Simulation summary

According to HSE06@PBE, cubic SrF$_2$ (Fm$\bar{3}$m, cubic) (-3.6% biaxial strain in the (001) plane) has a calculated lowest direct band-gap energy E$_{dir}$ of 9.262 eV.

At the PBEsol level, LaPd$_2$Ge$_2$ (lanthanum palladium germanide) (I4/mmm, tetragonal) shows a N(E) within ~0.2 eV of E$_F$ of 0.559 states/eV per atom.

At the PBEsol level, AlB2-type NbB$_2$ (P6/mmm, hexagonal) (+2% biaxial strain in the (11-20) plane) (remark: without LO-TO splitting) shows a maximum zone-center phonon frequency (no LO-TO splitting) of 812 cm-1.

According to PBEsol, 2H-GaAgO$_2$ (P6$_3$/mmc, hexagonal) has an a-axis length of 2.986 Å, a c lattice constant of 12.37 Å, a crystallographic density D$_x$ of 7.287 g/cm³ and an average nearest-neighbor distance ⟨d$_{NN}$⟩ of 2.019 Å.